- AsH3 adsorbed on Mo(110), with half a layer of O in threefold hollows (2×1), coverage 0.89 per nm², intact: r2SCAN+rVV10 (remark: at best metastable, as a reacted form is lower in r2SCAN+rVV10) distortion energy of the surface on adsorption 0.17 eV, ΔE_def of the adsorbate 0.10 eV, interaction energy of the deformed adsorbate and surface -1.16 eV, non-local dispersion part of the adsorption energy -0.27 eV, change in vibrational zero-point energy (ZPE) due to adsorption 0.07 eV, ω_max of the adsorbate (harmonic) 2259 cm⁻¹
- gaseous CoOF2, name: difluorooxocobalt: binary-encounter-Bethe (BEB) theory on Hartree-Fock orbitals with an ωB97M-V threshold (remark: not checked against measurements; its ionization threshold is unsure; Hartree-Fock's electronic state may differ from DFT's) k_ion (Maxwellian electrons, k_BT = 2 eV) 1.2e-17 m³/s, k_ion (Maxwellian electrons, k_BT = 3 eV) 2e-16 m³/s, k_ion (Maxwellian electrons, k_BT = 5 eV) 2.4e-15 m³/s, k_ion (Maxwellian electrons, k_BT = 10 eV) 2.1e-14 m³/s
- rocksalt MgO with 4 Mg replaced by Ba in a supercell of 16 formula units, single-domain crystal at 0 K modeled by one zero-stress SQS, strain held fixed, space group P1, pseudocubic lattice constants a ≤ b ≤ c: DFT-LDA (remark: the same calculation in r2SCAN+rVV10 missed its lab check; the rock-salt cell is probably only metastable; the rock-salt cell is partly reconstructed; r2SCAN+rVV10 misses the rise in permittivity seen in real (Be,Mg)O films) isotropic average of the static dielectric tensor 16.2, static k-value in the a direction 15.3, static relative permittivity along the b axis 13.7, static permittivity parallel to the c axis 19.6
- intermediate in the aqueous oxidation of the Si-H bond of Si(OSiH3)3-H (a cluster model of silicon's native oxide) by H2O2 with HCl, 3 further explicit waters, etchant at 1 mol/L, its parts already together, multistep oxidation; at this point: adduct: B3LYP-D4/C-PCM r(Si–H_leaving) 1.484 Å
- amorphous mixed oxide of indium, gallium and zinc in the atomic proportions 2:1:1, Ga atom (neighbours O at 1.91, 1.95, 1.98 and 2.02 Å; H at 1.67 Å; nearest metal Ga at 2.89 Å; 1.67 Å from the defect) at an O vacancy holding one H (charge +1; as H on metal; the missing O was bonded to 2 Ga and 1 Zn; nearest metals Ga at 1.9 Å, Zn at 1.9 Å, Ga at 2.4 Å, Ga at 2.4 Å and Ga at 3.4 Å): r2SCAN meta-GGA (remark: not checked against measurements; a learned potential made the glass; without the cell's charged background, about 0.2 eV higher per unit of positive charge; with the core hole its sign may differ) Ga 1s BE shift (initial state only) vs. mean Ga BE of the defect-free film 0.69 eV, Ga 1s binding energy shift in the initial-state approximation, relative to the same atom without the defect 0.43 eV
- gaseous IrS⁺, quintet, cation of: iridium monosulfide: B2GP-PLYP-D3(BJ)//ωB97X-D3(BJ) (remark: the singlet is spin-contaminated, so the true gap may differ much) singlet–quintet electronic energy gap, E(singlet) − E(quintet) 0.56 eV
- bare monoclinic HfO2(001), ordered monolayer of the thiol C12H23F3S (R-SH → RS* + H*, R = 12,12,12-trifluorododecyl, H* on a surface anion), 2.53 molecules per nm², 2 per cell: rev-vdW-DF2 (remark: not checked against measurements; includes a rearrangement of the surface) monolayer formation energy per molecule from the uncoated substrate and the vapor (negative values favorable) -2.48 eV, reaction energy per unit area relative to the uncoated surface and gas-phase molecules (negative = favorable) -6.3 eV/nm²
- the gas-phase addition WO2Cl2 + SiH2Cl2 → WO(SiH2ClO)Cl3: transition-state theory with Eckart tunneling on PW6B95-D3(BJ)//ωB97X-D3(BJ) (remark: not checked against measurements; may be far slower at low pressure) log₁₀[k_∞(100 °C)/(cm³ molec⁻¹ s⁻¹)] -20.9, log₁₀[k_∞(200 °C)/(cm³ molec⁻¹ s⁻¹)] -19.8, log₁₀[k_∞(300 °C)/(cm³ molec⁻¹ s⁻¹)] -19.0, log₁₀[k_∞(400 °C)/(cm³ molec⁻¹ s⁻¹)] -18.4